Within PBE+D3(BJ), Bi2IBr (space group Cm) (+3% shear strain between [100] and [010]) is found to have a direction-averaged hole mass mh (harmonic mean) of 0.528 m₀, a strain energy of 1.660 meV/atom and a τ of 0.477 GPa.